HSE06 gives interstitial Ar in 4H-SiC (P63mc) (remark: the carriers may be the host's own; a lower state may be missing; a charge may not be stable; the host's gap may be too narrow; this method missed its lab check) an ε(2+/+) − Ev of 1.38 eV, an Ec − ε(2+/+) of 1.76 eV, an ε(+/0) − Ev of 1.57 eV and an Ec − ε(+/0) of 1.57 eV.
r2SCAN gives a Br atom occupying an O lattice site in baddeleyite-type HfO2 (on the O site with 3 Hf neighbours at a mean 2.08 Å, net spin 0 μB at charge +5 and 1 μB at charge +4) (remark: it has rearranged away from the named sites; one charge is never the lowest (negative U); an unsure charge correction; one charge would lose its carrier to a band; the host itself traps this carrier about as well; this method missed its lab check) an ε(5+/4+) − Ev of -0.61 eV and an Ec − ε(5+/4+) of 5.19 eV.